DFT results

Crystal	System	Theory	Remark	Ground-state IAO charge of Si [e]
(111)Si/SiO$_2$ structure	Si atom (bonded to 1 H at 1.48 Å, 2 O at 1.64 to 1.65 Å and 1 Si at 2.34 Å; 1.4 Å into the amorphous SiO2 from the interface) in a stack	hybrid DFT (HSE06)	one small model of the interface	1.18